Relaxed structures from a DFT study of Ge on B's site at the B core of the 90° Shockley partial in BAs (F-43m)

They can include metastable forms and reference structures, such as a clean host or a free molecule. Learned potentials proposed many of the starting structures, and made any amorphous part.

The defect in the dipole's cell (As288B287Ge, charge +1), relaxed in r2SCAN:
576
Lattice="16.5858 -16.6472 0.0114 18.557 16.6472 -0.0169 0 0 13.5337" pbc="T T T"
As 17.324 -14.204 0.022
B 19.235 -13.492 0.022
As 13.289 -11.446 0.017
As 19.151 -11.421 0.015
B 15.24 -10.741 0.018
B 21.067 -10.697 0.01
As 9.284 -8.683 0.018
As 15.208 -8.66 0.014
As 21.041 -8.645 0.008
B 17.166 -7.967 0.013
As 17.187 -5.892 0.013
As 22.989 -5.914 0.003
B 24.935 -5.259 0.019
B 7.227 -5.215 0.014
B 13.281 -5.184 0.009
B 19.149 -5.202 0.009
As 24.967 -3.208 0.03
As 6.976 -3.148 0.019
As 13.371 -3.099 0.01
As 19.233 -3.128 0.009
B 3.197 -2.425 0.025
B 15.377 -2.415 0.01
B 21.203 -2.448 0.001
As 15.581 -0.341 0.023
B 0.978 0.356 0.031
B 17.565 0.351 0.004
As 17.794 2.423 0.009
As 29.997 2.375 0.017
As 6.466 2.527 0.005
As 12.063 2.554 0.021
B 25.823 3.013 0.036
B 19.782 3.116 0.006
B 31.938 3.125 0.01
B 14.002 3.176 0.007
As 25.848 5.131 0.017
As 14.076 5.228 0.008
As 19.885 5.189 0.007
B 27.84 5.841 0.006
B 16.019 5.902 0.005
B 21.867 5.868 0.009
As 21.895 7.95 0.007
As 10.251 7.981 -0.008
As 16.05 7.962 0.006
B 12.191 8.638 0.014
B 23.862 8.633 0.012
B 17.991 8.658 0.003
As 12.182 10.676 0.031
As 17.971 10.729 0.002
As 23.832 10.719 0.006
B 14.103 11.373 -0.004
B 19.908 11.431 0.002
As 19.824 13.508 0.002
B 15.938 14.178 -0.007
B 26.908 -2.583 0.109
As 2.978 -0.335 0.063
B 6.679 0.446 0.072
B 11.605 0.565 0.297
As 27.213 -0.589 0.411
B 9.953 0.607 1.002
As 29.489 -0.557 1.545
As 9.332 2.574 1.535
B 7.36 5.973 1.643
As 14.407 -14.216 1.711
B 16.332 -13.501 1.713
As 16.238 -11.43 1.708
As 22.035 -11.385 1.695
B 12.259 -10.789 1.708
B 18.173 -10.73 1.706
As 12.243 -8.681 1.702
As 18.14 -8.66 1.703
As 23.932 -8.645 1.678
B 8.291 -7.971 1.711
B 14.218 -7.975 1.708
B 20.081 -7.96 1.701
B 25.875 -8.002 1.695
As 25.874 -5.974 1.705
As 14.243 -5.882 1.71
As 20.1 -5.897 1.7
As 8.289 -5.846 1.707
B 10.307 -5.184 1.678
B 16.224 -5.196 1.706
B 22.049 -5.217 1.696
As 22.117 -3.151 1.697
As 4.199 -3.107 1.737
As 16.311 -3.116 1.711
B 29.701 -2.583 1.697
B 24.067 -2.491 1.714
B 12.466 -2.361 1.715
B 18.296 -2.426 1.701
As 18.487 -0.353 1.692
As 24.239 -0.408 1.682
B 20.488 0.342 1.667
B 33.227 0.346 1.684
B 14.703 0.366 1.727
As 14.901 2.441 1.702
As 20.744 2.411 1.69
As 3.632 2.46 1.708
B 28.871 2.98 1.705
B 16.864 3.125 1.701
B 22.78 3.074 1.693
B 5.505 3.211 1.693
B 11.187 3.318 1.683
As 28.829 5.117 1.696
As 16.963 5.196 1.698
As 22.856 5.164 1.697
As 11.208 5.319 1.691
B 24.859 5.829 1.718
B 13.145 5.939 1.697
B 18.925 5.889 1.697
As 24.874 7.948 1.705
As 13.16 7.974 1.705
As 18.96 7.964 1.697
B 15.089 8.657 1.698
B 20.918 8.657 1.697
As 15.071 10.711 1.697
As 20.899 10.74 1.697
B 16.99 11.418 1.693
B 22.851 11.449 1.702
As 16.914 13.485 1.687
B 18.821 14.2 1.693
As 18.611 16.291 1.697
B 27.805 -5.321 1.755
As 27.799 -3.293 1.799
As 10.455 -3.096 1.782
B 6.139 -2.361 1.764
As 12.738 -0.282 1.773
B 3.949 0.381 1.769
As 26.738 2.313 1.776
As 6.014 -0.255 1.868
B 26.194 0.283 1.939
As 9.843 -0.234 3.031
B 9.415 -2.297 3.341
As 32.275 -0.385 3.343
B 23.305 0.305 3.344
B 30.234 0.308 3.317
B 8.345 3.288 3.252
As 8.329 5.308 3.313
As 17.329 -14.204 3.405
B 19.237 -13.489 3.407
As 13.284 -11.454 3.398
As 19.151 -11.423 3.398
B 15.238 -10.747 3.398
B 21.069 -10.714 3.393
As 9.281 -8.69 3.403
As 15.208 -8.666 3.397
As 21.038 -8.661 3.39
B 11.259 -7.978 3.398
B 17.166 -7.971 3.395
B 22.97 -7.978 3.376
As 11.277 -5.871 3.395
As 17.189 -5.895 3.395
As 22.975 -5.94 3.386
B 24.916 -5.316 3.39
B 13.27 -5.171 3.406
B 19.149 -5.202 3.391
B 7.304 -5.116 3.404
As 24.931 -3.298 3.397
As 30.638 -3.21 3.408
As 13.359 -3.073 3.434
As 19.232 -3.131 3.39
As 7.291 -2.98 3.398
B 3.172 -2.432 3.415
B 15.373 -2.408 3.415
B 21.193 -2.444 3.386
As 21.354 -0.37 3.371
As 2.96 -0.339 3.417
As 15.564 -0.333 3.442
B 0.987 0.358 3.392
B 11.79 0.399 3.442
B 17.572 0.354 3.409
As 17.8 2.425 3.393
As 23.715 2.363 3.414
As 29.965 2.382 3.377
As 12.028 2.486 3.371
As 6.466 2.564 3.391
B 13.978 3.143 3.391
B 19.792 3.116 3.386
B 31.925 3.114 3.378
As 25.842 5.124 3.436
As 14.063 5.209 3.389
As 19.893 5.194 3.387
B 27.839 5.833 3.397
B 16.011 5.89 3.389
B 21.878 5.876 3.388
B 10.25 5.972 3.376
As 10.251 7.996 3.387
As 16.045 7.953 3.388
As 21.911 7.968 3.387
B 12.194 8.638 3.401
B 17.986 8.652 3.388
B 23.887 8.669 3.392
As 12.188 10.669 3.421
As 17.966 10.724 3.386
As 23.88 10.781 3.388
B 14.101 11.382 3.396
B 19.901 11.425 3.387
As 19.811 13.5 3.387
B 15.935 14.179 3.378
B 26.827 -2.595 3.506
B 25.813 3.005 3.478
B 6.918 0.567 3.693
As 26.515 -0.592 3.811
B 8.563 0.559 4.402
As 24.228 -0.565 4.928
As 9.186 2.525 4.925
B 33.217 0.344 5.047
B 7.369 5.96 5.029
As 14.392 -14.221 5.089
B 16.324 -13.508 5.094
As 16.233 -11.435 5.091
As 22.036 -11.385 5.089
B 12.284 -10.76 5.092
B 18.169 -10.736 5.089
As 12.26 -8.669 5.086
As 18.136 -8.666 5.087
As 23.936 -8.648 5.064
B 8.288 -7.971 5.093
B 14.227 -7.968 5.088
B 20.075 -7.969 5.082
B 25.873 -7.985 5.087
As 25.874 -5.956 5.096
As 14.251 -5.882 5.09
As 20.091 -5.91 5.082
As 8.29 -5.848 5.091
B 27.808 -5.306 5.124
B 16.231 -5.196 5.087
B 22.034 -5.239 5.076
B 10.278 -5.133 5.074
As 22.087 -3.191 5.077
As 4.216 -3.122 5.088
As 16.327 -3.119 5.093
As 10.3 -3.008 5.073
B 24.026 -2.578 5.073
B 29.659 -2.507 5.087
B 6.153 -2.366 5.087
B 18.308 -2.425 5.086
B 12.353 -2.346 5.127
As 18.5 -0.351 5.092
As 29.478 -0.414 5.056
B 20.478 0.348 5.072
B 3.838 0.374 5.119
B 14.584 0.373 5.144
As 14.887 2.441 5.091
As 20.732 2.418 5.083
As 3.634 2.463 5.087
B 16.86 3.122 5.082
B 22.75 3.097 5.084
B 28.953 3.084 5.097
B 5.518 3.218 5.089
B 11.127 3.178 5.058
As 11.175 5.237 5.062
As 16.962 5.196 5.081
As 22.847 5.18 5.085
As 28.879 5.17 5.085
B 13.12 5.9 5.081
B 18.926 5.886 5.079
B 24.845 5.855 5.102
As 13.146 7.949 5.088
As 18.962 7.962 5.079
As 24.871 7.962 5.088
B 15.083 8.637 5.079
B 20.92 8.654 5.079
As 15.071 10.691 5.079
As 20.901 10.736 5.076
B 16.988 11.415 5.077
B 22.852 11.443 5.078
As 16.916 13.487 5.073
B 18.826 14.199 5.076
As 18.624 16.291 5.061
As 27.797 -3.275 5.16
As 5.792 -0.284 5.171
As 12.502 -0.257 5.242
As 26.986 2.346 5.166
B 27.529 0.305 5.327
As 8.672 -0.264 6.406
B 9.133 -2.326 6.67
As 21.434 -0.378 6.729
As 32.352 -0.378 6.749
B 23.485 0.306 6.7
B 30.411 0.304 6.716
As 23.754 2.373 6.745
B 8.343 3.261 6.656
As 8.32 5.288 6.713
As 17.326 -14.205 6.788
B 19.237 -13.494 6.787
As 13.29 -11.451 6.784
As 19.152 -11.423 6.781
B 15.241 -10.743 6.785
B 21.068 -10.699 6.774
As 9.283 -8.683 6.785
As 15.21 -8.662 6.781
As 21.041 -8.647 6.773
B 11.259 -7.972 6.77
B 17.167 -7.969 6.779
B 22.977 -7.959 6.757
As 11.278 -5.864 6.754
As 17.19 -5.893 6.779
As 22.989 -5.913 6.769
B 24.935 -5.259 6.786
B 7.255 -5.17 6.78
B 13.272 -5.179 6.776
B 19.151 -5.202 6.775
As 24.967 -3.208 6.797
As 30.638 -3.226 6.763
As 7.188 -3.078 6.774
As 13.358 -3.09 6.777
As 19.239 -3.128 6.776
B 3.209 -2.427 6.792
B 15.372 -2.414 6.777
B 21.206 -2.448 6.767
As 2.982 -0.337 6.83
As 15.58 -0.339 6.789
B 0.98 0.354 6.798
B 6.738 0.398 6.84
B 17.564 0.353 6.771
As 17.795 2.424 6.776
As 29.997 2.374 6.783
As 6.488 2.493 6.77
As 12.064 2.555 6.789
B 25.823 3.013 6.803
B 19.784 3.118 6.773
B 31.938 3.122 6.777
B 14.001 3.178 6.775
As 25.848 5.132 6.784
As 14.076 5.228 6.775
As 19.888 5.193 6.773
B 27.84 5.842 6.773
B 10.248 5.948 6.75
B 16.019 5.903 6.772
B 21.871 5.875 6.776
As 10.251 7.978 6.759
As 16.051 7.962 6.773
As 21.903 7.96 6.774
B 12.19 8.637 6.781
B 17.991 8.659 6.77
B 23.873 8.653 6.779
As 12.181 10.675 6.798
As 17.973 10.729 6.769
As 23.856 10.75 6.772
B 14.102 11.372 6.763
B 19.91 11.432 6.769
As 19.832 13.508 6.769
B 15.935 14.178 6.76
B 26.908 -2.583 6.876
B 11.606 0.572 7.062
As 27.213 -0.589 7.178
B 9.952 0.569 7.755
As 10.312 -3.007 8.334
As 29.488 -0.558 8.312
As 9.324 2.549 8.287
As 23.93 -8.642 8.441
B 10.284 -5.131 8.415
B 12.403 -2.351 8.446
As 24.239 -0.408 8.449
B 20.488 0.343 8.434
B 5.509 3.204 8.447
B 11.177 3.309 8.449
B 7.358 5.978 8.402
As 14.407 -14.217 8.477
B 16.332 -13.502 8.479
As 16.238 -11.431 8.474
As 22.036 -11.389 8.455
B 12.26 -10.792 8.472
B 18.173 -10.731 8.472
As 12.244 -8.686 8.462
As 18.141 -8.66 8.469
B 8.291 -7.967 8.477
B 14.218 -7.976 8.472
B 20.081 -7.96 8.466
B 25.875 -8.001 8.461
As 25.874 -5.974 8.471
As 14.243 -5.883 8.469
As 20.101 -5.897 8.466
As 8.291 -5.841 8.464
B 27.804 -5.32 8.521
B 16.225 -5.197 8.47
B 22.049 -5.217 8.463
As 22.118 -3.151 8.465
As 4.237 -3.103 8.486
As 16.317 -3.116 8.469
B 29.7 -2.583 8.464
B 24.068 -2.491 8.481
B 6.195 -2.36 8.499
B 18.3 -2.426 8.464
As 18.488 -0.352 8.457
As 12.735 -0.28 8.532
B 33.226 0.345 8.45
B 3.955 0.38 8.532
B 14.701 0.367 8.492
As 26.738 2.312 8.543
As 14.902 2.442 8.469
As 20.745 2.411 8.457
As 3.634 2.459 8.47
B 28.871 2.98 8.471
B 16.864 3.127 8.468
B 22.781 3.075 8.459
As 28.829 5.116 8.462
As 16.964 5.198 8.464
As 22.857 5.166 8.464
As 11.203 5.312 8.458
B 24.859 5.832 8.484
B 13.141 5.936 8.464
B 18.926 5.891 8.464
As 13.158 7.972 8.471
As 18.963 7.966 8.463
As 24.876 7.952 8.47
B 15.088 8.655 8.464
B 20.922 8.662 8.463
As 15.07 10.71 8.464
As 20.905 10.745 8.462
B 16.99 11.417 8.459
B 22.86 11.457 8.463
As 16.912 13.484 8.452
B 18.82 14.199 8.455
As 18.61 16.29 8.462
As 27.799 -3.294 8.566
As 6.023 -0.259 8.628
B 26.194 0.283 8.706
As 9.851 -0.228 9.79
B 9.413 -2.294 10.018
B 8.335 3.304 9.996
B 11.259 -7.977 10.146
B 22.97 -7.978 10.141
As 11.277 -5.868 10.118
As 21.354 -0.37 10.138
As 32.275 -0.385 10.11
B 23.305 0.305 10.111
B 30.234 0.308 10.083
As 29.965 2.382 10.144
As 12.027 2.485 10.136
B 31.926 3.114 10.144
As 8.325 5.319 10.071
B 10.249 5.974 10.14
B 19.901 11.426 10.15
As 19.813 13.5 10.143
B 15.935 14.179 10.143
As 17.328 -14.203 10.169
B 19.236 -13.488 10.17
As 13.284 -11.454 10.164
As 19.15 -11.423 10.163
B 15.238 -10.747 10.164
B 21.068 -10.713 10.154
As 9.281 -8.689 10.165
As 15.209 -8.666 10.162
As 21.038 -8.66 10.154
B 17.166 -7.971 10.161
As 17.189 -5.895 10.16
As 22.975 -5.94 10.152
B 24.916 -5.316 10.157
B 13.27 -5.17 10.161
B 19.149 -5.202 10.158
B 7.305 -5.113 10.165
As 24.931 -3.298 10.164
As 30.638 -3.21 10.174
As 13.36 -3.071 10.152
As 19.232 -3.131 10.156
As 7.294 -2.977 10.163
B 3.174 -2.431 10.158
B 15.374 -2.408 10.161
B 21.193 -2.445 10.152
As 2.958 -0.338 10.176
As 15.565 -0.334 10.203
B 0.985 0.358 10.155
B 11.794 0.4 10.206
B 17.572 0.354 10.174
As 17.801 2.425 10.158
As 23.715 2.363 10.181
As 6.456 2.578 10.153
B 25.813 3.006 10.244
B 13.977 3.143 10.157
B 19.792 3.116 10.152
As 25.842 5.124 10.201
As 14.063 5.209 10.155
As 19.893 5.194 10.153
B 27.839 5.833 10.163
B 16.011 5.89 10.155
B 21.878 5.877 10.154
As 10.251 7.997 10.153
As 16.045 7.954 10.154
As 21.911 7.969 10.153
B 12.194 8.639 10.167
B 17.986 8.653 10.154
B 23.888 8.67 10.158
As 12.188 10.67 10.188
As 17.967 10.724 10.151
As 23.881 10.782 10.151
B 14.101 11.382 10.163
B 26.827 -2.594 10.274
B 6.907 0.583 10.44
As 26.515 -0.592 10.578
B 8.556 0.615 11.116
As 10.437 -3.084 11.64
As 24.227 -0.565 11.695
As 9.184 2.571 11.671
As 12.259 -8.664 11.845
As 23.935 -8.646 11.831
B 20.075 -7.97 11.848
As 14.251 -5.88 11.849
As 20.09 -5.91 11.849
As 8.289 -5.85 11.849
B 10.299 -5.177 11.815
B 22.034 -5.24 11.844
As 22.086 -3.191 11.844
As 4.184 -3.123 11.839
B 24.025 -2.578 11.841
B 6.106 -2.359 11.827
B 18.304 -2.425 11.85
As 29.479 -0.413 11.823
B 20.478 0.347 11.838
B 33.217 0.345 11.813
As 20.732 2.417 11.85
B 16.861 3.121 11.849
B 5.507 3.232 11.85
B 11.131 3.186 11.821
As 11.177 5.244 11.828
As 16.962 5.195 11.847
B 13.122 5.903 11.847
B 18.926 5.885 11.846
B 7.367 5.963 11.794
As 18.96 7.96 11.844
B 15.084 8.638 11.846
B 20.918 8.651 11.845
As 15.072 10.692 11.845
As 20.896 10.734 11.841
B 16.989 11.415 11.842
B 22.846 11.438 11.84
As 16.917 13.488 11.837
B 18.828 14.2 11.838
As 18.624 16.292 11.826
As 14.392 -14.22 11.856
B 16.324 -13.508 11.86
As 16.233 -11.434 11.858
As 22.031 -11.375 11.854
B 12.283 -10.756 11.856
B 18.169 -10.735 11.856
As 18.135 -8.665 11.854
B 8.289 -7.974 11.859
B 14.227 -7.967 11.852
B 25.873 -7.984 11.853
As 25.874 -5.955 11.863
B 27.809 -5.306 11.89
B 16.23 -5.196 11.851
As 27.798 -3.275 11.927
As 16.321 -3.119 11.852
B 29.66 -2.507 11.854
B 12.416 -2.352 11.86
As 18.499 -0.351 11.858
As 5.778 -0.269 11.925
B 3.828 0.378 11.881
B 14.59 0.372 11.91
As 26.986 2.346 11.932
As 14.888 2.44 11.856
As 3.627 2.468 11.852
B 22.75 3.096 11.851
B 28.953 3.084 11.863
As 22.846 5.178 11.851
As 28.879 5.171 11.851
B 24.845 5.853 11.868
As 13.147 7.952 11.854
As 24.869 7.959 11.853
As 12.511 -0.26 12
B 27.529 0.306 12.094
As 8.614 -0.031 13.14
B 8.338 3.269 13.427
B 11.261 -7.976 13.537
B 22.978 -7.961 13.526
As 11.29 -5.871 13.52
As 30.64 -3.226 13.529
Ge 9.17 -2.298 13.466
As 21.433 -0.378 13.496
As 32.353 -0.378 13.516
B 23.485 0.305 13.467
B 30.412 0.304 13.483
As 23.754 2.372 13.512
As 8.319 5.296 13.482
B 10.249 5.951 13.517
